First-principles data

At the r²SCAN level, CoTa5 (C2/m) (remark: metallic, and in good metals electrons carry most of the heat) shows a ratio of bulk modulus to shear modulus of 2.62, a longitudinal speed of sound of 4.39 km/s, a shear wave velocity of 2.21 km/s, an average elastic wave velocity vm of 2.48 km/s, a characteristic Debye temperature Θ of 288 K and an amorphous limit of the lattice thermal conductivity of 0.75 W m⁻¹ K⁻¹. At the r²SCAN level, Al3RhLa2 (R-3m) (remark: metallic, and in good metals electrons carry most of the heat) shows a ratio of bulk modulus to shear modulus of 1.91, a longitudinal speed of sound of 4.87 km/s, a shear wave velocity of 2.70 km/s, an average elastic wave velocity vm of 3.01 km/s, a characteristic Debye temperature Θ of 326 K and an amorphous limit of the lattice thermal conductivity of 0.75 W m⁻¹ K⁻¹.